1. loss of Cl⁺ from gas-phase ReOCl⁺ leaving neutral ReO: ωB97M-V//ωB97X-D3(BJ) (remark: not checked against measurements; a ground state's spin is unsure; lacks the spin-orbit correction) ΔE_diss(0 K) 8.75 eV
2. gas-phase dissociation MoCl3(OiPr)⁻ → MoCl2(OiPr) + Cl⁻: ωB97M-V//ωB97X-D3(BJ) (remark: not checked against measurements) ΔE_diss(0 K) 2.22 eV